Formula, Space group, Method, Result
I₂LiO₆Rb, "Pm, #6", SevenNet-l3i5 (machine-learned potential), heat of formation -0.94 eV/atom
Sr3Cr2O6, I4/mmm, PET-OMat-S (machine-learned potential), minimum optical phonon frequency ω_min at the Γ point (imaginary modes negative) 83.45 cm^-1
AgCs₂CuMg₂Se₄, "C2/m, #12", HSE06, heat of formation -1.11 eV/atom
N₆RuTa₃V₂, "P6̄, #174", LDA, density of electronic states g(E) within roughly 0.4 eV on either side of the Fermi level 0.505 states/eV per atom